Simulation summary

With r2SCAN+rVV10, we obtain for B2S4W (R-3m, rhombohedral) an elastic shear modulus of 46 GPa and an E of 110 GPa.

Calculations on a (110) slab of AgHg2O4P (Pbam, orthorhombic) with DFT-r2SCAN yield a surface energy of 0.4 J/m².

With r2SCAN+rVV10, we obtain for Ba4Bi2Pt (I-42d, tetragonal) a ΔEf of -1.0 eV per atom.

With DFT-r2SCAN, we obtain for Hf2N6NbTi3 (C2/m, monoclinic) a crystal density of 8.98 g/cm³, an E_hull (compound itself excluded from the hull) of 56 meV atom⁻¹, an E_coh per atom of 6.94 eV per atom and a density of states at the Fermi energy of 0.39 per eV per atom.

With DFT-r2SCAN, we obtain for C6Li (P63/mmc, hexagonal) a theoretical energy band gap of 0.0 eV. Experimentally, C6Li (P6/mmm) has a band gap of 0 eV (a metal, no gap).

With HSEsol, we obtain for CdZnP4 (C2) an εs of 10.

Calculations on MgSb2 (P21/c, monoclinic) with r2SCAN+rVV10 yield a crystal density of 4.20 g/cm³, an E_hull (compound itself excluded from the hull) of 76 meV atom⁻¹ and an E_coh per atom of 2.67 eV per atom.

Calculations on LiO2Ta (R3m, rhombohedral) with DFT-r2SCAN yield an elastic shear modulus of 90 GPa and an E of 230 GPa.